Computed values

[PET-OMat-S+D3(BJ) (machine-learned potential)] trigonal Sc3InGa2N6 (scandium indium gallium nitride) (No. 156): V/N = 10.9 A^3/atom
[DFT-PBEsol] 3C-aluminium nitride (remark: doubtful): hole eff. mass (directional harmonic avg.) = 0.655 m_e
[PBE+U] orthorhombic Tl4HgVO5 (thallium mercury vanadium oxide) (No. 63): magnetic moment = 0.00 μB per atom
[PET-OMAD-S (machine-learned potential)] cubic BaPtP (barium platinum phosphide) (No. 198), -1.5% uniaxial strain along [111]: V/N = 22.9 A^3/atom
[MACE-MPA-0 (machine-learned potential)] rhombohedral ScBiFe2O6 (scandium bismuth iron oxide) (No. 146), -3% biaxial strain in the (0001) plane: E_strain = 19.24 meV per atom, mean in-plane stress σ_∥ (positive = tensile) = -8.256 GPa
[DFT-r2SCAN] trigonal PbZn3S4 (lead zinc sulfide) (No. 156): electron effective mass = 0.70 m_e
[DFT-PBEsol] orthorhombic Li-Sc-Ta compound Li2ScTa (No. 25): V/N = 18.6 A^3/atom
[TPSS] tetragonal CaSrSn2O6 (calcium strontium tin oxide) (No. 123), at 3 GPa: computed direct band gap = 3.029 eV
[DFT (LDA)] tetragonal Fe-Co-Pt compound Fe2Co2Pt3 (No. 107): D(E) averaged from about 0.2 eV below to about 0.2 eV above E_F = 0.920 states/eV per atom, spin polarisation near the Fermi level = -53.03 %, maximum atom-resolved spin moment = 2.832 μB
[DFT-PBE] Ca2CuBiO4 (P4/mmm): density ρ = 5.853 g/cc, average nearest-neighbor distance ⟨d_NN⟩ = 2.260 Å, cell parameter a = 4.299 Å, unit cell dimension c = 6.396 Å, mean distance d_avg of the 4 nearest atoms from the Bi site = 2.150 Å
[DFT (LDA)] TiPt3SSe7 (Pm), at 4 GPa: computed E_g = 0.00 eV
[SevenNet-0+D3(BJ) (machine-learned potential)] cubic Hf5SiN8 (No. 216) (remark: without LO-TO splitting): ω_max(Γ) = 826 cm⁻¹